AlOs (Pm-3m, cubic), bound Br–vacancy pair, with the vacancy on the Al site,; PBEsol on rescaled r²SCAN geometries (remark: not checked against measurements; the small cell strains the interstitial, raising its energy; the lone vacancy reconstructs, with one Os atom moved from its own site to a site of Al); log₁₀(N_vac/N_host) for a trapped Br fraction of 0.5 at T = 100 °C: -84.0; log₁₀(N_vac/N_host) for a trapped Br fraction of 0.5 at T = 400 °C: -46.5; log₁₀(N_vac/N_host) for a trapped Br fraction of 0.5 at T = 800 °C: -29.2
TaN (P-62m), Br trapped at a vacancy of Ta, the lowest of the inequivalent Ta sites; r²SCAN+rVV10 on rescaled r²SCAN geometries (remark: not checked against measurements; the small cell strains the interstitial, raising its energy; includes the vacancy's move to another kind of site); log₁₀(N_vac/N_host) for a trapped Br fraction of 0.5 at T = 100 °C: -70.1; log₁₀(N_vac/N_host) for a trapped Br fraction of 0.5 at T = 400 °C: -39.1; log₁₀(N_vac/N_host) for a trapped Br fraction of 0.5 at T = 800 °C: -24.7
Al3Ti (I4/mmm, tetragonal), bound Br–vacancy pair, with the vacancy on the Al site,, the lowest of the inequivalent Al sites; RPBE on rescaled r²SCAN geometries (remark: not checked against measurements); log₁₀(N_vac/N_host) for a trapped Br fraction of 0.5 at T = 100 °C: -64.5; log₁₀(N_vac/N_host) for a trapped Br fraction of 0.5 at T = 400 °C: -35.5; log₁₀(N_vac/N_host) for a trapped Br fraction of 0.5 at T = 800 °C: -22.1
WC (P-6m2), Br trapped at a vacancy of W; r²SCAN+rVV10 on rescaled r²SCAN geometries (remark: not checked against measurements; the small cell strains the interstitial, raising its energy); log₁₀(N_vac/N_host) for a trapped Br fraction of 0.5 at T = 100 °C: -108.5; log₁₀(N_vac/N_host) for a trapped Br fraction of 0.5 at T = 400 °C: -60.6; log₁₀(N_vac/N_host) for a trapped Br fraction of 0.5 at T = 800 °C: -38.3
ScAl3 (Pm-3m, cubic), bound Br–vacancy pair, with the vacancy on the Sc site,; r²SCAN+rVV10 on rescaled r²SCAN geometries (remark: not checked against measurements); log₁₀(N_vac/N_host) for a trapped Br fraction of 0.5 at T = 100 °C: -33.1; log₁₀(N_vac/N_host) for a trapped Br fraction of 0.5 at T = 400 °C: -18.2; log₁₀(N_vac/N_host) for a trapped Br fraction of 0.5 at T = 800 °C: -11.3
MoN (Pnma, orthorhombic), bound Br–vacancy pair, with the vacancy on the N site,; r²SCAN (remark: not checked against measurements; the small cell strains the interstitial, raising its energy); log₁₀(N_vac/N_host) for a trapped Br fraction of 0.5 at T = 100 °C: -54.7; log₁₀(N_vac/N_host) for a trapped Br fraction of 0.5 at T = 400 °C: -30.3; log₁₀(N_vac/N_host) for a trapped Br fraction of 0.5 at T = 800 °C: -18.9